1. orthorhombic Al$_{3}$P$_{2}$Sb (space group Imm2): GW (G0W0 from PBE) calculated band gap 1.46 eV